Compound; Symmetry; System; Method; Remark; Result
gaseous BCl3(OH2); -; name: aquatrichloroboron; ωB97X-D3(BJ); -; widest angle at boron between B–Cl and B–O bonds 104 degrees
gas-phase reaction BH2N(C(CH3)(NCH(CH3)2))(CH(CH3)2) → BH2N(C(CH3)(NCH(CH3)2))(CHCH3) + CH3; -; -; RPBE//PBE0-D3(BJ); not checked against measurements; Δ_rH(298 K) 262.1 kJ/mol
wurtzite AlN with Nd on 16.7% of the cation sites; -; stress-free, one quasi-random Al40Nd8N48 cell, lowest unconstrained path found for polarization reversal in 48 formula units; r2SCAN+rVV10; "not checked against measurements; the saddle is unconfirmed"; transition-state energy for polarization switching, relative to the initial polar state 64.0 meV per formula unit
the third intermediate in the aqueous cleavage of the Si-O bond of Si(OH)3-OSn(OH)3 (a cluster model of a silicate of Sn) by H3PO4; -; "3 further explicit waters, etchant at 1 mol/L, associative path; at this point: adduct"; B3LYP-D4/C-PCM; -; Si–O_LG distance (LG: leaving group) 1.709 Å
β-Ga2O3 (space group C2/m) doped with 1.6×10²¹ cm⁻³ Mo (4.17% substitution on the Ga sublattice); -; periodic supercell, dopant charge state q = 0, site next to 6 O, undoped r2SCAN cell parameters, SOC not included; HSE06 on r2SCAN geometries; "not checked against measurements; other states lie between the host-like edges"; "computed doping-induced band gap change between the host-like band edges 0.160 eV; computed HOMO–LUMO gap of the doped supercell over the sampled k-points 1.544 eV"
the gas-phase dissociation CF3OO⁻ → CF3O + O⁻; -; parent molecule: trifluoromethylperoxyl radical; ωB97M-V//ωB97X-D3(BJ); not checked against measurements; ΔE of dissociation at 0 K 3.59 eV
uncovered (111) face of iridium; -; "C atom (in C8H13Pt; bonded to 3 C) of the adsorbed product of the step Pt(MeCp)Me3 → Pt(MeCp)Me2* + Me*, coverage = 0.98/nm2"; RPBE ΔSCF on r2SCAN+rVV10 geometries; "not checked against measurements; the product may have lower forms"; core-level C 1s binding-energy shift (relative to C bonded to 3 C and Pt in gaseous Pt(MeCp)Me3, after adding the adsorbate-free surface's work function) -1.63 eV
amorphous InGaZnO4 of low density (5.24 g/cm³); -; "O atom (bonded to 2 Ga and 1 Zn; 2.63 Å from the defect) at an O vacancy holding one H (charge -1; as H on metal; the missing O was bonded to 2 Ga and 1 Zn; nearest metals Ga at 1.8 Å, Ga at 1.9 Å, Zn at 2.4 Å, Zn at 3.1 Å and Zn at 3.3 Å)"; LAK on r2SCAN geometries; "such values missed their lab check; a learned potential made the glass; metals trap two of the electrons, and in HSE06 such forms are almost never as stable as charge +1"; C_Q (e²qQ/h) of ¹⁷O 5.05 MHz
the gas-phase dissociative electron attachment e⁻ + OsF3 → OsF2⁻ + F; -; -; ωB97M-V//ωB97X-D3(BJ); not checked against measurements; 0 K thermochemical threshold energy 1.39 eV
aqueous cleavage of the Si-H bond of Si(SiH3)3-H (a cluster model of silicon) by F⁻ with NH4⁺; -; associative reaction path, 1 M etchant as a preformed complex, 3 added explicit waters; r2SCAN-D4/SMD//B3LYP-D4; this method missed its lab check; "G(reactant complex) − G(separated reactants) at 25 °C 27.1 kJ/mol; Gibbs free energy change at 25 °C from the separated reactants to transition state 1 (Si-F bond-forming step) 74.2 kJ/mol; free energy ΔG of the reaction intermediate referenced to infinitely separated reactants (adduct, 25 °C) 65.7 kJ/mol; ΔG‡ of TS2 (Si–H scission with H transfer, 25 °C) measured from the separated reactants 89.3 kJ/mol; free energy of the product complex with respect to the isolated reactants at 25 °C 12.0 kJ/mol"
GB diffusion of Ag in fcc Au, Σ9 (221)[1-10] symmetric tilt boundary; -; -; GGA-PBEsol; the same calculation in r2SCAN missed its lab check; segregation energy relative to the most stable site in bulk Au (negative = favourable) -0.03 eV
amorphous SiO2 with a surface OH density of 4.1 nm⁻²; -; "C atom (in a molecule with no bond to the surface; bonded to 3 F and C; one of 2 alike) of intact adsorbed hexafluoroacetylacetone (enol), coverage = 0.69/nm2"; PBEsol ΔSCF on r2SCAN+rVV10 geometries; "its lab check passed, but had no case like this; one small patch, and a learned potential made the glass; the surface is metastable, as it has a lower form"; E_B(C 1s) (adsorbate-free surface E_vac = 0, calibrated to one experimental line) 298.15 eV
gaseous PH2(OSiMe3); -; name: (trimethylsiloxy)phosphine; ωB97M-V without VV10//ωB97X-D3(BJ); not checked against measurements; isotropic static electronic polarizability 13.7 Å^3
monoclinic HfO2; P21/c; Mg on Hf's site next to N on O's site, charge +2, spin 1/2, on the O site with 3 Hf at a mean 2.08 Å, about C1 symmetry, nucleus: Hf with 7 O at 2.04 to 2.25 Å, 3.06 Å from the atom with the most spin; PBEsol on HSE06 geometries; the isotropic part lacks core polarization; "isotropic hyperfine coupling constant of ¹⁷⁷Hf 28.1 MHz; ¹⁷⁷Hf anisotropic hyperfine parameter b (A∥ = a + 2b) 3.57 MHz"
amorphous In-Zn mixed oxide with a molar In-to-Zn ratio of 1:5; -; "Zn atom (bonded to 4 O; 2.98 Å from the defect) at interstitial H (charge +1; as a hydroxyl; nearest metals Zn at 2.5 Å, Zn at 2.5 Å, Zn at 2.6 Å, Zn at 2.7 Å and Zn at 2.8 Å)"; r2SCAN meta-GGA; "such values missed their lab check; a learned potential made the glass; includes a lasting rearrangement of the glass"; "⁶⁷Zn quadrupolar coupling constant C_Q 13.8 MHz; quadrupole asymmetry parameter η 0.21"
a free-standing (101) film of 6 cation layers cut from tetragonal (P42/nmc) Hf0.5Zr0.5O2; -; indexed on a 3.6 × 3.6 × 5.2 Å cell, Hf and Zr in alternate planes, bare, doped with 1 Ti for Hf per 45 Å² cell, dopants in the second cation layer; r2SCAN on r2SCAN+rVV10 geometries; not checked against measurements; "solution energy with chemical potentials set by rutile TiO2 and m-HfO2 0.081 eV per Ti; change in vacuum-level offset upon doping (face nearer the dopants minus far face) 0.08 eV"
amorphous In-Zn oxide (In:Zn = 1:3); -; "O atom (bonded to 3 In and 1 Zn; 3.03 Å from the defect) at an O vacancy holding two H (charge 0; as two H on metals; the missing O was bonded to 1 In and 3 Zn; nearest metals Zn at 1.9 Å, Zn at 2.1 Å, Zn at 2.2 Å, In at 2.3 Å and Zn at 3.0 Å)"; HSE06 on r2SCAN geometries; "such values missed their lab check; a learned potential made the glass"; C_Q (e²qQ/h) of ¹⁷O 1.70 MHz
ordered Ge0.25Si0.75; #115; O_Ge center, ordered phase of the alloy; r2SCAN meta-GGA; may be far off, from a poor partition; "QTAIM charge of the O atom with the defect in the 0 charge state -1.70 e; QTAIM charge of the O atom with the defect in the -1 charge state -1.71 e"
hydroxylated alpha-phase Al2O3 (0001) with 15.3 × 10¹⁴ bridging OH groups per cm²; -; Al atom (bonded to 2 C and Cl, and to O of the surface) of intact adsorbed AlMe2Cl, coverage = 0.73/nm2; r2SCAN ΔSCF on r2SCAN+rVV10 geometries; "its lab check passed, but had no case like this; its calibration, in a metal, may not carry over"; E_B(Al 2p3/2) (adsorbate-free surface E_vac = 0, calibrated to one experimental line) 77.55 eV
diamond-cubic Ge; Fd-3m; vacancy of Ge next to interstitial F, net spin 2 μB at charge -1 and 1 μB at charge -2; r2SCAN meta-GGA; the spin is unsure; "ΔQ (-1/-2) 4.04 amu^½ Å; maximum displacement of any atom between the q = -1 and q = -2 geometries 0.49 Å"
bixbyite indium oxide; #206; interstitial H diffusion, path: the lowest for long-range travel, charge +1; r2SCAN meta-GGA; not checked against measurements; "migration barrier at a hydrostatic volumetric strain of -1.5% 0.830 eV; migration barrier at a hydrostatic volumetric strain of +1.5% 0.784 eV; lowest migration barrier over all orientations under -2% biaxial strain in the (001) plane 0.795 eV; lowest migration barrier over all orientations under +2% biaxial strain in the (001) plane 0.722 eV; activation energy for migration in the most favorable orientation, uniaxially stressed along [110] to -1% strain 0.800 eV; activation energy for migration in the most favorable orientation, uniaxially stressed along [110] to +1% strain 0.778 eV"
clean (0001) facet of Ru; -; "reaction Hf(NMe2)4 → C8H23HfN4* + H* (by C-H scission; Hf(NMe2)4 = tetrakis(dimethylamido)hafnium) at a full inhibitor layer of trichloro(propyl)silane (bound by Si(nPr)Cl3 → SiC3H7Cl* + 2 Cl*; 1.3 per nm²), 1.57 nm² periodic slab model"; rev-vdW-DF2//r2SCAN+rVV10; not checked against measurements; "E_TS relative to the separated reactants -0.93 eV; activation barrier from the adsorbed state 0.40 eV; shift of the transition-state energy by the inhibitor, inhibited less uninhibited surface, each at its best site 1.90 eV; energy of the adsorbed products relative to the separated reactants -1.72 eV"
nickel; #225; vacancy-trapped oxygen, ferromagnetic phase; PBEsol on rescaled RPBE geometries; not checked against measurements; "base-10 logarithm of the number of vacancies per host atom needed to bind half of the oxygen atoms at 100 °C -18.8; base-10 logarithm of the number of vacancies per host atom needed to bind half of the oxygen atoms at 400 °C -11.0; base-10 logarithm of the number of vacancies per host atom needed to bind half of the oxygen atoms at 800 °C -7.3"
aqueous cleavage of the Si-F bond of Si(SiH3)3-F (a cluster model of silicon after a halogen's etch) by HO2⁻ (keeping its O-O bond); -; with 3 extra explicit water molecules and 1 M etchant, via an associative route; ωB97M-V/SMD//B3LYP-D4; this method missed its lab check; "electronic energy change on forming the reactant complex from the isolated reactants -39.6 kJ/mol; ΔE_elec of TS1 (Si-O formation) vs. separated reactants -30.5 kJ/mol; electronic energy of the intermediate (IM, adduct) relative to the separated-reactant asymptote -92.3 kJ/mol; electronic energy ΔE of the second TS (rupture of the Si–F bond) measured from the separated reactants -60.6 kJ/mol; relative electronic energy of the product complex (separated reactants set to zero) -71.2 kJ/mol"